formula	space group	system	functional	result
Lu2ScInN	P4/mmm	-	HSE06	density of electronic states g(E) within roughly 0.2 eV on either side of the Fermi level 0.357 states/eV per atom
ZnPd2Ca2	Immm, no. 71	+1.8% shear, axes [010] and [100]	BLYP	density of electronic states g(E) within roughly 0.2 eV on either side of the Fermi level 0.413 states/eV per atom; strain energy per atom 0.707 meV atom⁻¹; shear stress 0.569 GPa